{"compound": "Li2SnN2", "space_group": "P-3m1", "system": "neutral Li vacancy, 45-atom cell, from the pure elements", "method": "PBEsol", "formation energy E_f [eV]": 2.3}
{"compound": "ordered Mg0.75Zn0.25O", "space_group": "R-3m", "system": "neutral Zn on the Mg site (site 2 of 2), vs. pure elements, 32 atoms/cell", "method": "PBEsol", "formation energy E_f [eV]": 2.8}
{"compound": "Mg5ZnO6", "space_group": "C2/m", "system": "neutral Mg vacancy (site 2 of 3), 36-atom cell, from the pure elements", "method": "PBEsol+D3(BJ)", "remark": "doubtful: it includes the strain energy of another functional's geometry", "formation energy E_f [eV]": 8.6}
{"compound": "MgO4Sn3", "space_group": "Pmm2", "system": "neutral O vacancy (next to 2 Mg and 2 Sn), vs. pure elements, 32 atoms/cell", "method": "SevenNet-l3i5+D3(BJ) (machine-learned potential)", "formation energy E_f [eV]": 4.3}